Calculated properties

Task: estimate the DFT (PBEsol) result for Ti2Se(100) surface (C2/m, monoclinic) (13.7 Å film).
Answer: E_vac − E_F 4.15 eV

Q: What does r2SCAN meta-GGA give for TaW4Mo(10-10) surface (P-3m1, trigonal) (11.7 Å film)?
A: The average nearest-neighbor distance is 2.646 Å, the distance between the top and bottom atomic planes of the slab is 10.11 Å and the minimum atomic pair distance r_min is 2.522 Å.

Q: What does DFT-LDA give for Cs2Ga2As2O(110) surface (C2/m, monoclinic) (3.8 Å film) (remark: doubtful: it includes the strain energy of another functional's geometry)?
A: The surface energy γ is 0.39 J/m².

Q: What does BEEF-vdW give for Pb_Ir in Sr4IrO6 (R-3c, rhombohedral) (1 in 4)?
A: The total magnetization of the cell is 3 μB and the largest local magnetic moment (spin contribution) is 0.723 μB.